Computed values

Compound	Symmetry	Method	Remark	K0 [GPa]
Ba2La2CoTe2O12	R-3, rhombohedral	HSE06	-	104
Sr2MnO3F	P4/nmm, tetragonal	MACE-MPA-0 (machine-learned potential)	not the ground state	92